Simulation summary

gas-phase reaction e + AlH2(AsH3) → AsH3⁺ + AlH2 + 2e | B2GP-PLYP-D3(BJ)//ωB97X-D3(BJ) (remark: not checked against measurements) | 0 K thermochemical threshold energy 10.09 eV